Simulation summary

According to r2SCAN, a (10$\bar{1}$)-oriented surface of ZrTa$_{11}$Si$_{24}$ in C2, No. 5 has an E$_{surf}$ of 2.34 J m-2.
At the r2SCAN level, Sc$_{50}$C$_{25}$P in R$\bar{3}$m, No. 166 (ISPIN = 1) shows a crystallographic density D$_{x}$ of 3.18 g/cm^3, an energy of cohesion of 5.80 eV atom⁻¹ and a N(E$_{F}$) of 0.663 per eV per atom.
At the r2SCAN level, a (110)-oriented surface of Al$_{2}$GeSe in I$\bar{4}$2d, No. 122 shows an E$_{surf}$ of 0.73 J m-2.
According to r2SCAN, a (131)-oriented surface of Nd$_{2}$CuSn$_{6}$ in Cmmm, No. 65 has an E$_{surf}$ of 0.77 J m-2.
At the the study of doping limits (r²SCAN+rVV10, against HSE06's band edges) level, wurtz-stannite AgCd$_{2}$GaS$_{4}$ shows an n-type doping limit below the conduction band minimum of 0.34 eV and a p-type pinning energy relative to the VBM of 0.72 eV.
According to G0W0 with spin-orbit coupling, GaAlSb$_{2}$ in I$\bar{4}$2d, No. 122 has a computed band gap E$_{g}$ of 1.30 eV.
According to r2SCAN, Fe$_{5}$Pt$_{3}$ in Cmmm, No. 65 has a G-modulus of 52 GPa and an E-modulus of 145 GPa.
At the HSE06 level, Mg$_{3}$BiSb in P3m1, No. 156 shows a computed band gap E$_{g}$ of 0.44 eV.
According to r²SCANh, BaY$_{2}$NiO$_{5}$ in Immm, No. 71 has an E$_{f}$ of -3.13 eV atom⁻¹.
At the HSE06 level, In$_{5}$As$_{3}$Se$_{3}$ in Cm, No. 8 shows an E$_{f}$ of -0.48 eV atom⁻¹.
At the r²SCAN+rVV10 level, KHf2Te6 in Amm2 shows a G-modulus of 22 GPa and an E-modulus of 55 GPa.
According to r²SCAN+rVV10, HfTiO4 in P2/c has a net spin moment of 0.00 Bohr magnetons per atom.
At the PBEsol level, Pd$_{9}$Si$_{2}$ in Pnma, No. 62 shows a crystallographic density D$_{x}$ of 10.74 g/cm^3, an energy above the lowest-energy combination of other phases of -7 meV atom⁻¹ and a N(E$_{F}$) of 0.46 per eV per atom. Measurements on it find a density of 10.65 g/cm³ (orthorhombic, calculated from X-ray cell).
According to PBEsol, the (201) surface of CoGe2 in Cmce (no spin) has a vacuum work function of 4.75 eV.
At the r2SCAN level, Sc$_{4}$Mg$_{3}$Zn in P4/mmm, No. 123 shows an incompressibility of 57 GPa.
According to HSE06, TeSe$_{3}$O in P1, No. 1 has a computed smallest valence-to-conduction band separation at the same k-point of 2.11 eV and a computed band-gap energy (incl. SOC) of 1.71 eV.